First-principles data

1. Fr2Li2Hg2TeSe3 in C2: r2SCAN+D3(BJ) calculated VBM–CBM gap 1.13 eV
2. In$_{2}$Al$_{3}$P$_{2}$Sb$_{3}$ in #160, on the lattice of In2Al3As2Sb3: r2SCAN+D4 calculated VBM–CBM gap 0.00 eV